HSE06 predicts that MgO2 (Pa-3) (-1.5% uniaxial strain along [001]) (remark: without LO-TO splitting) has a top zone-centre optical mode of 986 cm^-1. PET-MAD-S 1.6 (machine-learned potential) gives ordered In₀.₆Al₀.₄P₀.₂As₀.₈ (R3m, No. 160) a minimum optical phonon frequency ω_min at the Γ point (imaginary modes negative) of 35.24 cm^-1. SevenNet-0+D3(BJ) (machine-learned potential) gives ordered In₀.₅Ga₀.₅Se₀.₇₅Te₀.₂₅ (Cm, No. 8) (+2% biaxial strain in the (100) plane) a strain energy of 5.332 meV/atom and a mean in-plane normal stress in the tension-positive convention of 1.431 GPa. PET-MAD-S 1.6 (machine-learned potential) gives Zr6NiGa2 (P-62m) (at 4 GPa) (remark: without LO-TO splitting) a top zone-centre optical mode of 224 cm^-1. vdW-DF-cx predicts that BaLa₂Ir (R3m, No. 160) has a minimum optical phonon frequency ω_min at the Γ point (imaginary modes negative) of 29.41 cm^-1. r2SCAN+D3(BJ) gives HfPt₂S₆ (C2/m, No. 12) a reciprocal of the direction-averaged inverse hole effective mass of 1.383 m₀. r2SCAN gives CsGaF₄ (P4/mmm, No. 123) an average volume per atom of 16.3 Å³/atom. MACE-MPA-0+D3(BJ) (machine-learned potential) predicts that KNa₄CuO₂Se (P4/mmm, No. 123) has a c44 of 5.98 GPa, a VRH Poisson's ratio of 0.294, an isotropic aggregate VP of 4.226 km s⁻¹, a S-wave velocity of the polycrystalline material of 2.283 km s⁻¹ and a Debye temperature (elastic) of 276.0 K.